Al₄TlRh₅ in P4/mmm, +3.6% [100]/[001] shear strain by r2SCAN -> average DOS within approximately ±0.2 eV of the Fermi level 0.251 states/eV per atom, strain energy E_s 2.390 meV atom⁻¹, shear component of the stress tensor 1.477 GPa
NbSn₃N in Pm3̄m by revTPSS -> average DOS within approximately ±0.2 eV of the Fermi level 0.660 states/eV per atom
IrRhSrGe₂ in I4̄m2 by WC -> average DOS within approximately ±0.2 eV of the Fermi level 0.277 states/eV per atom
niobium(IV) sulfide (NbS₂) in R3̄m, -1.2% (0001) biaxial strain by SCAN+rVV10 -> average DOS within approximately ±0.2 eV of the Fermi level 0.564 states/eV per atom, mean magnitude of the group velocity on the Fermi surface 4.609 10⁵ m/s